KSrAs in P4/nmm by PET-OMAD-S+D3(BJ) (machine-learned potential) => lowest optical phonon at the zone centre (negative if imaginary) 32.80 cm⁻¹
tetragonal ordered In0.5Ga0.5Se in P4/mmm by HSE06 => density of states within about 0.2 eV of the Fermi level 0.336 states/eV per atom, mean Fermi velocity 9.132 10⁵ m/s
CoCu4Ag4 in I4/mmm by PBEsol (remark: not the ground state) => transverse speed of sound in a polycrystal 1.985 km/s, elastic Debye temperature 278.4 K
tetragonal Al3NiAg2Mo2 in P4mm by HSE06 (remark: without LO-TO splitting) => top optical phonon 372 cm⁻¹
KGaSiS4 in I-4 by PBEsol => elastic constant C13 15.50 GPa, elastic constant C33 31.31 GPa, elastic constant C44 11.15 GPa, Poisson's ratio (Hill average) 0.263, longitudinal speed of sound in a polycrystal 4.113 km/s, transverse speed of sound in a polycrystal 2.334 km/s
trigonal PtTaSe4 in P-3m1 by v2-sregTM => density of states within about 0.2 eV of the Fermi level 0.372 states/eV per atom
rhombohedral Ge3Te4 in R-3m by r²SCAN+rVV10 => lattice constant a 4.000 Å, lattice constant c 41.59 Å, density 6.295 g/cm³, mean distance to the nearest neighbour 2.820 Å, shortest distance from Ge to its first shell of neighbours 2.773 Å, longest distance from Ge to its first shell of neighbours 3.075 Å
Cu2ZnSiO2Se2 in Fmm2, at 8 GPa by r2SCAN => density of states within about 0.2 eV of the Fermi level 0.079 states/eV per atom
CsMgBiCl6 in P312, at 3 GPa by DD-RSH-CAM => onset of strong absorption (10 per μm) 6.366 eV, reflectance at 589 nm 7.801 %, refractive index at 589 nm 1.775, extinction coefficient at 589 nm 0.000, refractive index at 193 nm 2.535, extinction coefficient at 193 nm 0.186
rhombohedral AlGaInScO6 in R3 by WC => calculated band gap 2.71 eV
BaS in Pm-3m, at 1.5 GPa by DD-r²SCANH => calculated band gap 2.77 eV [measured: BaS (NaCl type, Fm-3m) at ambient pressure: band gap = 3.81 eV (single crystal, 2 K, indirect, X conduction band to Γ valence band)]
orthorhombic NiCoB2 in Amm2 by WC => density of states within about 0.2 eV of the Fermi level 0.513 states/eV per atom, mean Fermi velocity 3.283 10⁵ m/s
rhombohedral SnInPd4Mn2 in R-3m, spins alternating (0001) planes by PBEsol => volume 15.8 Å³ per atom
hexagonal Zr6GeSb2 in P-6 by AM05 (remark: doubtful: it includes the strain energy of another functional's geometry) => energy relative to the P-62m order with 50% unlike pairs 74.40 meV/atom
cubic PtEu2 in Fm-3m by HSE06 => calculated band gap 0.00 eV
α-oxygen, +2% uniaxial strain along [010] by LDA (remark: doubtful: a reported test of magnetic order or of stability may not show what is said of it) => net moment 1.00 μB per atom
trigonal ordered WSe1.2Te0.8 in P-3m1, on the lattice of Pt5Se6Te4 by rVV10 => calculated band gap 0.00 eV
orthorhombic Al2Ga3P4Sb in Imm2 by evGW0@PBEsol => calculated smallest direct gap 1.501 eV
SiO2 in P21/c by HSE06 => mean electron mass 0.57 electron masses [measured: SiO2 (amorphous): electron mass = 0.5 m_e (film, tunnelling effective mass, thermally grown thin oxide, Fowler-Nordheim tunnelling)]
monoclinic AlHfZr4N6 in C2/m by PET-OMat-S (machine-learned potential) (remark: without LO-TO splitting) => top optical phonon 730 cm⁻¹
monoclinic LiNa2SbS4 in C2 by PBEsol => density 2.665 g/cm³, mean distance to the nearest neighbour 2.459 Å, lattice constant a 8.599 Å, lattice constant b 26.19 Å, lattice constant c 6.614 Å, β of the conventional cell 130.5 °
monoclinic AuAgIr8 in P2/m by PET-OMat-S (machine-learned potential) => shear modulus (Hill average) 114.0 GPa, Young's modulus (Hill average) 298.0 GPa, Poisson's ratio (Hill average) 0.307, longitudinal speed of sound in a polycrystal 4.494 km/s, transverse speed of sound in a polycrystal 2.370 km/s, elastic Debye temperature 319.3 K
rhombohedral ordered Zr0.5Ti0.5O2 in R-3m by MACE-MPA-0 (machine-learned potential) => volume 10.4 Å³ per atom
ScRh2CuB in P4/mmm by mBEEF (remark: doubtful: it includes the strain energy of another functional's geometry) => energy of formation -0.62 eV per atom
PdF2-type NiF2 in Pa-3, spins parallel by WC => largest spin moment on one atom 1.705 μB [measured: NiF2 (tetragonal, P42/mnm): ordered moment = 2 μB (for Ni, 23 K)]
cubic TlAg7 in Fm-3m by HSE06 => energy of formation 0.03 eV per atom
tetragonal PtRh6Cr in P4/mmm by SevenNet-l3i5 (machine-learned potential) => volume 14.2 Å³ per atom
simple cubic barium bismuth oxide, at 2 GPa by SCAN => density of states within about 0.2 eV of the Fermi level 0.151 states/eV per atom
orthorhombic In3HgZn2Ba6 in Immm by HSE06 => density of states within about 0.4 eV of the Fermi level 0.677 states/eV per atom
monoclinic Gd2BaSe3 in C2/m, +0.8% biaxial strain in the (100) plane by PBEsol => density of states within about 0.4 eV of the Fermi level 1.757 states/eV per atom, largest spin moment on one atom 6.890 μB, energy relative to the unstrained cell 1.163 meV/atom, mean in-plane stress, positive in tension 0.818 GPa
trigonal Al2In4P5As in P3m1 by WC (remark: doubtful: it includes the strain energy of another functional's geometry) => energy of formation -0.30 eV per atom
CrPd3 in I4/mmm, -2.4% biaxial strain in the (001) plane by r2SCAN => net moment 0.87 μB per atom